{"formula": "Bi₃Se₄", "sg": "R3̄m", "case": "Ca replacing Bi (site 2 of 2), site fraction 1/12", "xc": "optB88-vdW", "remark": "doubtful: it includes the strain energy of another functional's geometry", "substitution energy [eV]": -3.76}